Calculations on atomic bromine adsorbed on the (111) surface of cubic Cu in Fm-3m, cubic (unreconstructed, with the B step (close-packed, with a triangular microfacet), on the vicinal (332) surface with terraces 11.7 Å wide, one Br per 7.6 Å of step, with Br in the terrace's middle, in an fcc hollow, bonded to 3 Cu of the terrace) with PBEsol yield a vertical distance above the unrelaxed terrace plane of 1.95 Å and a shortest Br-Cu interatomic distance of 2.46 Å.